Calculated properties

According to HSE06 hybrid DFT, Ti2SiN (R-3m) has an electronic density of states near the Fermi level (within about 0.4 eV) of 0.545 states/eV per atom.

At the HSE06 hybrid DFT level, gold at the magnesium position ($\mathrm{Au_{Mg}}$) (4-fold site) in Mg-Y-Ag compound Mg$_6$YAg$_4$ (#187) (1 out of 18) shows an electronic density of states near the Fermi level (within about 0.4 eV) of 0.360 states/eV per atom.

At the r2SCAN+D3(BJ)+SOC level, the hafnium silicide Hf$_3$Si$_2$ (#127) shows an electronic density of states near the Fermi level (within about 0.4 eV) of 0.621 states/eV per atom.

At the r2SCAN meta-GGA level, a neutral In vacancy (next to 8 In and 4 Sc) in Sc2In3 (P4/m) (30-atom cell) shows an electronic density of states near the Fermi level (within about 0.4 eV) of 0.624 states/eV per atom.